First-principles data

With EAM (force field), we obtain for FeNi7 in C2/m a B0 of 170 GPa.